DFT results

Formula & Space group & Case & Functional & Remark & Result \\
\hline
ordered Sn0.5Ge0.5O2 & Cmmm & V(Ge)⁰, 24-atom supercell & PBEsol & doubtful & net spin moment of the cell 3.988 μB \\
ordered Ge1.5Si1.5N4 & Pm & Sb(Ge) (site 2 of 3), on 1 of 6 sublattice sites & PBEsol & doubtful & net spin moment of the cell 0.500 μB; largest spin moment on one atom 0.103 μB \\
cubic BaSnO3 & Pm-3m & V(Sn)⁰, 40-atom supercell & revPBE+D3(BJ) & doubtful: the moment doesn't fit the electron count, so bands are partly filled on this k-mesh & net spin moment of the cell 3.333 μB; largest spin moment on one atom 0.375 μB \\
ordered Sc0.5Ga0.5N & Pmmn & V(Ga)⁰, 32-atom supercell & PBEsol & doubtful & net spin moment of the cell 0.125 μB; largest spin moment on one atom 0.017 μB \\
O1 Tl2 & - & N(O) in a sheet, on 1 of 12 sublattice sites & r2SCAN & - & net spin moment of the cell 1 μB; largest spin moment on one atom 0.639 μB \\
cubic CaZrO3 & Pm-3m & Nb substituting for Zr, 12.5% Nb & r2SCAN & doubtful & net spin moment of the cell 0.332 μB; largest spin moment on one atom 0.190 μB \\
MnSe & C2/m & neutral N interstitial, under +2% of biaxial strain in the (11-20) plane, 36-atom cell & PBEsol & doubtful & net spin moment of the cell 0.333 μB; largest spin moment on one atom 4.085 μB \\
C & - & N(C) in a sheet, on 1 of 32 sublattice sites & BLYP & doubtful: the moment doesn't fit the electron count, so bands are partly filled on this k-mesh & net spin moment of the cell 0.554 μB; largest spin moment on one atom 0.051 μB \\